DFT results

According to r²SCAN, LaNiSb₂ [P4/nmm, #129] has a density of states within about 0.2 eV of the Fermi level of 0.629 states/eV per atom.